Calculated properties

1. fluorinated α-Al$_{2}$O$_{3}$(0001) surface with 15.3 bridging F atoms per nm², surface Al atom (bonded to 2 F and 3 O, and to O of the adsorbate; 0.8 Å below the adsorbate-free surface's top heavy atom; one of 2 alike) beside reacted atomic O (turned into FO (with F from the slab, on Al)), surface coverage 0.73 nm⁻²: HSE06 ΔSCF on r2SCAN+rVV10 geometries (remark: its lab check passed, but had no case like this; other products may be lower) Al 2p3/2 binding energy shift relative to the substrate peak 0.18 eV